{"compound": "AB-type thermal ALD of Ru on the Ru(0001) surface (A = Ru(CH₂CHCH₂)₂(cod), B = O₂)", "system": "doses: 10 Pa for 2 s then 100 Pa for 10 s, with 5 s purges, cod: 1,5-cyclooctadiene", "method": "a mean-field microkinetic model on RPBE//rev-vdW-DF2 (worse than guessing on published processes)", "remark": "this model missed its lab check; the model has no sink for the precursor's carbon, so any that stays limits growth; etching; that may be false, as this functional puts deposition too far uphill; etching may be this functional's error", "net areal density of Ru atoms added per cycle at 400 °C [atoms/nm²]": -1.1}
{"compound": "thermal ALD of RuSi on Ru/Si-terminated CsCl-type RuSi(110) from Ru(acac)3, then SiH2Cl2", "system": "doses: 10 Pa for 2 s then 100 Pa for 10 s, with 5 s purges, acac: acetylacetonate", "method": "a mean-field microkinetic model on r2SCAN+rVV10//rev-vdW-DF2 (worse than guessing on published processes)", "remark": "this model missed its lab check; the model has no sink for the precursor's carbon, so any that stays limits growth; some by-products' volatility is assumed; saturation is unsure, as dense layers rebuild the surface; no growth of RuSi, with solid SiO2 favoured; that may be false, as this functional puts deposition too far uphill; not yet steady", "net areal density of Ru atoms added per cycle at 100 °C [atoms/nm²]": 0.00, "net areal density of Si atoms added per cycle at 100 °C [atoms/nm²]": 0.0055, "net areal density of Ru atoms added per cycle at 200 °C [atoms/nm²]": 0.00, "net areal density of Si atoms added per cycle at 200 °C [atoms/nm²]": 0.0058, "net areal density of Ru atoms added per cycle at 400 °C [atoms/nm²]": 0.0063, "net areal density of Si atoms added per cycle at 400 °C [atoms/nm²]": 0.0094}